Crystal & System & Functional & Remark & Harmonic wavenumber [cm-1] \\
\hline
Q³ α-cristobalite SiO2(101) surface (4.9 SiOH nm⁻²) & band of the antisymmetric Si-C stretch of CH3 bonded to Si (mixed with the rock of CH3 bonded to Si; one mode per cell) at the reacting site after the step O-H* + SiMe3(NMe2) → O-SiMe3* + HNMe2, simulation cell of 1.6 nm² & HSE06-D3(BJ) & such values missed their lab check in r2SCAN+rVV10; the product may have lower forms; less sure, as it couples to atoms that were held & 696 \\